low-density a-InGaZnO4 (ρ = 5.53 g/cm³), O atom (bonded to 2 In and 2 Zn; 3.41 Å from the defect) at interstitial H (charge +1; as a hydroxyl; nearest metals In at 2.6 Å, In at 2.7 Å, Zn at 2.8 Å, Zn at 3.0 Å and In at 3.1 Å)
functional: HSE06 on r2SCAN geometries
remark: such values missed their lab check; a learned potential made the glass
¹⁷O C_Q: -1.37 MHz